DFT-PBEsol run on Sc2 Te3 [#148] finished: shear modulus (VRH average) = 25.99 GPa, Young's modulus E in the Hill approximation = 63.45 GPa, C11 = 68.67 GPa, C12 = 19.84 GPa, C13 = 24.11 GPa, C33 = 67.59 GPa
PBEsol+SOC run on Mn3Sn [P63/mmc] finished: net magnetic moment μ = 1.2 μB per atom
DFT (LDA) run on Rh1 Ta1, (001)-oriented film, thickness ≈ 11 Å, indexed as {0001} in the underlying hexagonal cell, Co substituted for the outermost Rh finished: density of states within about 0.2 eV of the Fermi energy = 1.099 states/eV per atom
DFT-PBEsol run on Y3ScO6 [Cmc21], Hf substituting for Sc, 1 in 4 finished: cell spin magnetic moment = 0.986 μ_B, highest spin moment of any atom = 0.082 μ_B